Calculated properties

We ran r2SCAN on an O atom (bonded to 1 In, 1 Ga and 1 Zn; 3.38 Å from the defect) at interstitial H (charge +1; as a hydroxyl; nearest metals In at 2.6 Å, In at 2.6 Å, Zn at 3.7 Å, Zn at 3.7 Å and Zn at 3.8 Å) in amorphous InGaZnO4 with a low mass density of 4.75 g cm⁻³ (remark: such values missed their lab check; a learned potential made the glass; the sign means little, as η is near 1) and found that its nuclear quadrupole coupling constant C_Q of ¹⁷O is 4.53 MHz and its asymmetry parameter η of the electric field gradient tensor is 0.91.
When the step along [1-10] on the (110) surface of NiAl (Pm-3m) (unreconstructed, one layer high, from the vicinal (4 4 -1) surface with terraces 11.4 Å wide, second lowest-energy edge termination in PBEsol at midway chemical potentials, whose least coordinated atom is Ni with 7 neighbours, with 0.5 fewer Al atoms per period than the crystal and its terraces would have) is calculated with r2SCAN+rVV10 on rescaled PBEsol geometries (remark: such dipoles came out smaller than the few measured ones), the step-induced dipole moment μ per edge repeat (μ > 0 lowers the work function) is 0.170 D.
When an ordered monolayer of the carboxylic acid C3H6O2 (R-COOH → RCOO* + H*, R = ethyl, H* on a surface anion) on bare monoclinic ZrO2(-111) (4.51 molecules per nm², 2 per cell) is calculated with BEEF-vdW on rev-vdW-DF2 geometries (remark: this kind of calculation missed its lab check; such changes were mostly too negative), the vacuum level shift ΔE_vac on coating, excluding band bending is -0.79 eV.
We ran r2SCAN on the CsCl-type RuAl(110) / 4 atomic planes of bcc W(110) / CsCl-type RuAl(110) junction (listed bottom to top, 2:4:2 surface-cell match, strain ≤ 3.9%, close-packed rows parallel) (remark: an idealized interface) and found that its interlayer spacing (between the lower RuAl and the W) is 2.22 Å, its closest Al–W contact between the tungsten layer and the RuAl below it is 2.78 Å and its closest Ru–W contact between the tungsten layer and the RuAl below it is 2.61 Å.
When polar orthorhombic Hf0.5Zr0.5O2 whose cation sites are 6.25% La and 6.25% Al, with 3.12% of the O sites vacant to compensate (no applied stress, random alloy modelled by one Hf14Zr14La2Al2O62 SQS, single-domain, axis convention: 1 the longest axis, 3 parallel to P on the fluorite-referenced branch) is calculated with r2SCAN+rVV10 (remark: the polar phase is strongly distorted), the clamped-ion piezoelectric coefficient e33 is 0.43 C m⁻², the e33, ionic part is -1.95 C m⁻² and the clamped-ion C33 is 432 GPa.
We ran B2GP-PLYP-D3(BJ)//ωB97X-D3(BJ) on gaseous BEtCl2 (name: dichloro(ethyl)borane) and found that its IE_v is 11.30 eV and its adiabatic ionisation potential (AIP) is 10.29 eV.
We ran B2GP-PLYP-D3(BJ)//ωB97X-D3(BJ) on the polar dissociation of an isolated NiOCl molecule to NiO⁺ and Cl⁻ by electron impact (remark: not checked against measurements) and found that its 0 K thermochemical limit for the reaction is 8.63 eV.
When the surface reaction SiI2CH3(ad) → CH3(ad) + SiI2(ad) on Si-terminated TiSi2(021) (C49 phase, axis order a < c < b) is calculated with rev-vdW-DF2 (remark: this method missed its lab check; further bonds break past the saddle), the activation energy from the adsorbed reactant is 1.53 eV.
We ran r2SCAN+rVV10 on tetragonal (P42/nmc) HfO2 with Ti on 6.25% of the cation sites (clamped to the polar phase's (111) plane at -1% biaxial strain, in its own lowest orientation, one quasi-random Hf30Ti2O64 cell) (remark: the tetragonal cell is distorted, and is tetragonal only on average) and found that its average Bader charge of Ti is 2.33 e, its average Bader charge of Hf is 2.73 e and its average Bader charge of O is -1.35 e.
When the cyclo-C(CH2CH3)CH2CH2CH2CH2CH adsorption structure on Mo(110) is calculated with rev-vdW-DF2 (remark: this method missed its lab check), the chemisorption or physisorption energy (negative if bound) is -1.60 eV and the formation energy (reference species: CH4(g), H2(g)) is 4.73 eV.
When the gas-phase DEA channel AlH2(OH2) + e⁻ → AlH(OH2)⁻ (as loosely bound fragments) + H is calculated with B2GP-PLYP-D3(BJ)//ωB97X-D3(BJ) (remark: not checked against measurements), the 0 K thermochemical limit for the reaction is 2.11 eV.
We ran r2SCAN + Boltzmann transport with a constant mean free path on InNi2La (Pmma) (structure optimized with r2SCAN, axes chosen so that c > a > b) (remark: this method missed its lab check; the bands' parts of the mean Hall coefficient nearly cancel, so unequal scattering could change even its sign) and found that its n_H(295 K) from the magnitude of the mean Hall coefficient is 12.8 ×10²² cm⁻³ and its Hall mobility per nm of mean free path at 295 K is 0.278 cm²/(V s).
When the N_{i}-Al_{Ga} associate in alpha-GaN (charge +1, spin 1, about Cs symmetry, nucleus: Ga with 4 N at 1.90 to 1.98 Å, 2.68 Å from the atom with the most spin) is calculated with r2SCAN on HSE06 geometries, the ⁶⁹Ga quadrupolar coupling constant C_Q is 45.5 MHz and the Voronoi spin population of the atom is 0.032 electrons.
When the gas-phase DEA channel ZrF4(OH2) + e⁻ → ZrF4⁻ + H2O is calculated with ωB97M-V//ωB97X-D3(BJ) (remark: not checked against measurements), the 0 K thermochemical limit for the reaction is 0.16 eV.
We ran r2SCAN ΔSCF on a Zn atom (with a share of the trapped electrons; neighbours O at 1.88, 2.04 and 2.25 Å; nearest metal In at 2.86 Å; 1.59 Å from the defect) at an O vacancy (charge 0; the missing O was bonded to 2 In and 2 Zn; nearest metals Zn at 1.6 Å, In at 1.9 Å, In at 2.2 Å, Zn at 2.4 Å and In at 3.5 Å) in amorphous In-Ga-Zn oxide (In:Ga:Zn = 2:1:1) (remark: not checked against measurements; a learned potential made the glass) and found that its Zn 2p core-level shift (CLS) from the mean Zn binding energy in the pristine film is 0.48 eV.
When a Ru atom (bonded to 10 C) of intact adsorbed (2,4-dimethylpentadienyl)(ethylcyclopentadienyl)ruthenium on hydroxylated (-111) face of monoclinic-phase HfO2 bearing 2.3 terminal and 2.3 bridging OH groups per square nanometer (adsorbed at an areal density of 0.76/nm²) is calculated with r2SCAN ΔSCF on r2SCAN+rVV10 geometries (remark: its lab check passed, but had no case like this; its calibration, in a metal, may not carry over; less sure for a transition metal in a compound), the Ru 3d5/2 XPS peak position on a binding-energy scale zeroed at the adsorbate-free surface's vacuum level and calibrated with one measured line is 285.62 eV.